Computed values

Crystal; Symmetry; System; Theory; Result
NiSrSb2O6; R3, rhombohedral; -; r²SCAN; volume 14.5 Å³/atom
Al4Ca2SrO9; R32, rhombohedral; -; evGW0@r²SCAN; calculated smallest direct gap 5.390 eV
Ca3SiO; Imma; -1% uniaxial strain along [010]; HSE; "longest distance from Si to its first shell of neighbours 3.602 Å; mean transverse strain 0.184 %"
Nb2CN; P-3m1, trigonal; biaxially strained by +1.5% in the (10-10) plane; GGA-PBEsol; "density of states within about 0.4 eV of the Fermi level 0.404 states/eV per atom; energy relative to the unstrained cell 9.389 meV/atom; mean in-plane stress, positive in tension 9.357 GPa"